Computed values

## Ba4Mg3Au (No. 123)
r²SCAN results
bulk modulus: 20 GPa

## TlPaTeO6 (No. 163)
r²SCAN results
electron density of states mass: 20 m_e
effective density of conduction states at 300 K: 2.2e+21 per cm³
distance to the next conduction band: 0.00 eV
hole mass: 0.93 m_e
hole density of states mass: 1.0 m_e
effective density of valence states at 300 K: 2.6e+19 per cm³

## MgNi5As2 (No. 71)
r²SCAN results
interband ε2 (0.5 eV): 75
interband ε2 (0.75 eV): 52
interband ε2 (1 eV): 40
interband ε2 (1.25 eV): 30
interband ε2 (1.5 eV): 26
interband ε2 (2 eV): 18

## Cd4ZnTe5 (R3m)
r2SCAN+rVV10 results
hole mass (in the ab plane): 0.49 m_e
hole mass (along c): 1.7 m_e